Simulation summary

Ca2 Fe1 O6 Te1 (space group P-1) was studied in r2SCAN+U, where its K_0 equals 137 GPa.

Within DFT (r2SCAN), Cu7 Ge3 (space group C2/m) is found to have an interband ε_2 at 3 eV of 11 and an interband ε_2 at 5 eV of 8.7.

Y2Fe2Ge2C (space group C2/m) was studied in DFT (r2SCAN), where its average volume per atom equals 16.6 Å3/atom.

Within r2SCAN + SOC, F2 N2 Sn1 (space group Cm) is found to have a r2SCAN gap with SOC of 3.20 eV.